Q: What does r2SCAN give for a missing Si atom near the interface of SiO2 on the polar faces of 4H-SiC (SiC side of interface 2 between C-face 4H-SiC(000-1) and SiO2, depth 6.4 Å, site with bonds to 4 C) (remark: one site in one model; the defect moves or rebonds away from this site; the same calculation in HSE06 missed its lab check)?
A: The (+2/+1) charge transition level above the VBM of 4H-SiC is 0.90 eV and the (+1/-1) charge transition level above the VBM of 4H-SiC is 1.44 eV.